DFT results

Fe2GaCrO6 (Pc) was studied in r²SCAN+U, where its theoretical least direct gap equals 2.26 eV.